With G₀W₀@r2SCAN (with r2SCAN's spin-orbit coupling added), we obtain for BiGa2Se4 (space group P4/nnc) a theoretical least direct gap by G0W0 with spin-orbit coupling of 2.52 eV and a theoretical excess of the least direct gap over the band gap by G0W0 with spin-orbit coupling of 0.15 eV. Calculations on wolframite InO$_4$Ta (space group P2/c, monoclinic) with G₀W₀@r2SCAN (with r2SCAN's spin-orbit coupling added) yield a theoretical least direct gap by G0W0 with spin-orbit coupling of 5.94 eV and a theoretical excess of the least direct gap over the band gap by G0W0 with spin-orbit coupling of 0.22 eV. Calculations on CaMoN$_3$ (space group C2/m, monoclinic) with G₀W₀@r2SCAN (with r2SCAN's spin-orbit coupling added) yield a theoretical least direct gap by G0W0 with spin-orbit coupling of 1.72 eV and a theoretical excess of the least direct gap over the band gap by G0W0 with spin-orbit coupling of 0.00 eV. With G₀W₀@r2SCAN (with r2SCAN's spin-orbit coupling added), we obtain for ordered In$_{0.75}$Ga$_{0.25}$P (space group P$\bar{4}$3m, cubic) a theoretical least direct gap by G0W0 with spin-orbit coupling of 1.65 eV and a theoretical excess of the least direct gap over the band gap by G0W0 with spin-orbit coupling of 0.00 eV. With G₀W₀@r2SCAN (with r2SCAN's spin-orbit coupling added), we obtain for Al2Ge2O7 (space group C2/c) a theoretical least direct gap by G0W0 with spin-orbit coupling of 7.01 eV and a theoretical excess of the least direct gap over the band gap by G0W0 with spin-orbit coupling of 0.00 eV. With G₀W₀@r2SCAN (with r2SCAN's spin-orbit coupling added), we obtain for cristobalite-type BAsO4 (space group I-4) a theoretical least direct gap by G0W0 with spin-orbit coupling of 8.75 eV and a theoretical excess of the least direct gap over the band gap by G0W0 with spin-orbit coupling of 0.45 eV. With G₀W₀@r2SCAN (with r2SCAN's spin-orbit coupling added), we obtain for GaInO$_4$Zn (space group R3m, rhombohedral) a theoretical least direct gap by G0W0 with spin-orbit coupling of 3.45 eV and a theoretical excess of the least direct gap over the band gap by G0W0 with spin-orbit coupling of 0.00 eV. Calculations on Rb$_3$Se$_2$Te (space group P$\bar{6}$2m, hexagonal) with G₀W₀@r2SCAN (with r2SCAN's spin-orbit coupling added) yield a theoretical least direct gap by G0W0 with spin-orbit coupling of 2.98 eV and a theoretical excess of the least direct gap over the band gap by G0W0 with spin-orbit coupling of 0.77 eV.